PET-OMAD-S (machine-learned potential) run on LiYPtSn (space group F-43m) finished: speed of sound (longitudinal, polycrystalline) = 4.137 km s⁻¹, isotropic aggregate VS = 2.213 km s⁻¹, elastic-constant Debye temperature TD = 278.4 K
DFT-HSE06 run on orthorhombic C1 N1 Zr4 (space group Cmmm, No. 65) finished: electronic density of states near the Fermi level (within about 0.4 eV) = 0.433 states/eV per atom
SCAN+rVV10 run on tetragonal Co1 Cu2 Ge1 Se4 (space group I4̄2m, No. 121), at the lattice parameters of Cu₂CoSnSe₄ finished: magnetic moment per atom = 0.00 Bohr magnetons per atom
PBEsol+D3 run on trigonal Bi1 Ca1 I6 K1 (space group P312, No. 149) finished: electron effective mass m* = 1.02 m0
DFT-PBEsol run on rhombohedral Cl6 K2 La1 Rb1 (space group R3, No. 146) (remark: without LO-TO splitting) finished: highest Γ-point phonon frequency = 243 cm⁻¹
DFT-HSE06 run on MoFe3Si2 (space group P4/mmm), +1.6% uniaxial strain along [001], other dimensions held finished: theoretical band-gap energy = 0.00 eV
CAM-B3LYP run on trigonal Mg1 S3 Zn2 (space group P3m1, No. 156) finished: volume per atom = 20.9 Å^3/atom
rVV10 run on NbWS3Se (space group P3m1) finished: theoretical band-gap energy = 0.00 eV
DFT-PBEsol run on tetragonal Mo5 Nb2 Ti1 (space group I4/mmm, No. 139) finished: volume per atom = 15.8 Å^3/atom
BEEF-vdW run on hexagonal Mg1 Se2 Sn1 (space group P6₃mc, No. 186) finished: volume per atom = 30.0 Å^3/atom
DFT-HSE06 run on cubic C3 Ge1 Si4 (space group P4̄3m, No. 215), biaxial ε∥ = +1%, (001) plane finished: electronic density of states near the Fermi level (within about 0.2 eV) = 0.057 states/eV per atom
PET-OMAD-S (machine-learned potential) run on rhombohedral S3 Se4 Sn7 (space group R3m, No. 160) finished: ΔEf = -0.45 eV/atom
MACE-MPA-0 (machine-learned potential) run on monoclinic Au2 Cs1 K2 Rb1 Sb2 (space group Pm, No. 6) finished: isotropic aggregate VS = 1.179 km s⁻¹, elastic-constant Debye temperature TD = 116.8 K
HSEsol run on trigonal H1 Mg1 P1 Ra1 (space group P3m1, No. 156), biaxial ε∥ = +1%, (0001) plane finished: lowest zone-center optical phonon frequency (negative if imaginary) = 125.8 cm⁻¹
WC run on trigonal Cu3 O2 Rb1 (space group P3̄m1, No. 164) (remark: doubtful: it includes the strain energy of another functional's geometry) finished: ΔEf = -0.65 eV/atom
PET-MAD-S 1.6 (machine-learned potential) run on HfPt2 (space group I4/mmm) finished: volume per atom = 17.2 Å^3/atom